Calculated properties

WCu (No. 123), (001) plane strained biaxially by -2% by PET-OMAD-S (machine-learned potential) → volume 13.4 Å³ per atom
Y2AuCuSb4 (No. 115) by PBEsol → volume 22.7 Å³ per atom